{"compound": "monoclinic HfO₂", "system": "tin-tungsten pair (Sn_Hf–W_Hf)", "method": "HSE", "metastable ε(0/-1) − E_v [eV]": 4.67, "metastable E_c − ε(0/-1) [eV]": 1.02, "metastable ε(-1/-2) − E_v [eV]": 4.30, "metastable E_c − ε(-1/-2) [eV]": 1.38}